chalcopyrite AgInSe2 (I-42d), neutral Ag-on-In antisite, 32-atom cell by RPBE -> computed gap between filled and empty levels 0.000 eV
HfN₄Nb₂Ta (P3m1), (112̄0) facet, d_slab = 4.5 Å by DFT (r2SCAN) -> density of states within about 0.2 eV of the Fermi level 0.629 states/eV per atom
fct CoPt, (110) facet, d_slab = 9.5 Å by DFT (r2SCAN) (remark: doubtful: it includes the strain energy of another functional's geometry) -> surface energy 2.12 J/m²
CHfNZr (P3m1), (112̄0) facet, d_slab = 9.6 Å by DFT (PBE) (remark: doubtful: it includes the strain energy of another functional's geometry) -> surface energy 2.80 J/m²